Calculated properties

Formula  System  Method  Remark  Energy of the heaped or upright form less the flat-lying form [eV]
supported Ag_3 cluster on bare MgO(100)  no reaction with the surface  DFT-PBEsol  the same calculation in r2SCAN+rVV10 missed its lab check; the flat form isn't level  -0.22
4-atom Ru cluster on TiN(111), with a full layer of O in the places of the next N, and H on one O in three  no reaction with the surface  RPBE  the same calculation in r2SCAN+rVV10 missed its lab check; rests on an intact structure that is metastable against reacting with the surface; the flat form may be barely stable, or a saddle; its magnetic state differs between methods; an idealized termination  -2.54
W_6/ZnO(101̄0) (wurtzite, bare surface)  no reaction with the surface  rev-vdW-DF2  the same calculation in r2SCAN+rVV10 missed its lab check; a larger cell may hold a lower, longer shape; rests on an intact structure that is metastable against reacting with the surface; the flat form isn't level  -1.45
4-atom Co cluster on the Ir(111) surface  no reaction with the surface  r²SCAN+rVV10  this method missed its lab check  1.00
a 6-atom Ir cluster on monolayer MoSe2  unreacted with the surface  r²SCAN+rVV10  this method missed its lab check; the program warned about an electronic state  -1.50
cluster of 6 Zn atoms on the bare (0001) surface of α-Al₂O₃  no reaction with the surface  rev-vdW-DF2  the same calculation in r2SCAN+rVV10 missed its lab check; the flat form isn't level  0.27
2-atom cluster of rhodium on an α-cristobalite SiO₂(101) slab terminated with 4.9 single silanols nm⁻²  no reaction with the surface  rev-vdW-DF2  the same calculation in r2SCAN+rVV10 missed its lab check; rests on an intact structure that is metastable against reacting with the surface  0.06
Ag_4 cluster on Ru(0001) with a 1/4 ML (2×2) O overlayer in hcp hollow sites  no reaction with the surface  RPBE  the same calculation in r2SCAN+rVV10 missed its lab check  -0.12